First-principles data

Formula & Case & Method & Remark & Result \\
\hline
a single B adatom on Ir(100) & - & RPBE & the same calculation in r2SCAN+rVV10 missed its lab check on barriers & lowest hopping diffusion barrier 1.651 eV \\
amorphous oxide of In and Ga in the atomic ratio 1:2 & O atom (neighbours Ga at 1.96 Å (which has 5 O), Ga at 1.98 Å (5 O), In at 2.23 Å (5 O), In at 2.29 Å (5 O); 3.21 Å from the defect) at interstitial H (charge -1; as H on metal; nearest metals Ga at 1.8 Å, In at 2.1 Å, In at 2.4 Å, In at 3.3 Å and Ga at 3.5 Å) & HSE06 ΔSCF on r2SCAN geometries & not checked against measurements; a learned potential made the glass; usually not the lowest form at this charge; includes a lasting rearrangement of the glass; without the cell's charged background, about 0.2 eV higher per unit of positive charge & O 1s XPS binding energy shift vs. the mean over O atoms in the defect-free film -0.70 eV \\
the reaction CH3CH(CH3)NCCH2* → CH3C(CH3)NCCH2* + H* on Al/Cu-terminated η2-CuAl(001) (axes b < c < a) & - & harmonic transition-state theory on r2SCAN+rVV10//rev-vdW-DF2 & the same calculation in rev-vdW-DF2 missed its lab check on barriers & log10(k$_{1}$/s⁻¹), forward step, T = 200 °C 4.1; log10(k$_{1}$/s⁻¹), forward step, T = 300 °C 5.7; log10(k$_{1}$/s⁻¹), forward step, T = 400 °C 6.9; log10 of the reverse rate constant in s⁻¹ at 300 °C, per site at unit coverages 10.3; log10 of the reactive sticking probability at 300 °C 0.0 \\
the gas-phase reaction Ru(C2H5)Cp(CO)2 + Si(OH)(OSiH3)3 → Ru(OSi(OSiH3)3)Cp(CO)2 + C2H6 & second reactant: a molecular model of a lone silanol; surface modeled: silica & transition-state theory with Eckart tunneling on ωB97M-V//ωB97X-D3(BJ) & not checked against measurements; a lower saddle may exist & log10 of the high-pressure-limit rate constant (cm³ molecule⁻¹ s⁻¹) at 100 °C -33.5; log10 of the high-pressure-limit rate constant (cm³ molecule⁻¹ s⁻¹) at 200 °C -30.1; log10 of the high-pressure-limit rate constant (cm³ molecule⁻¹ s⁻¹) at 300 °C -27.9; log10 of the high-pressure-limit rate constant (cm³ molecule⁻¹ s⁻¹) at 400 °C -26.3 \\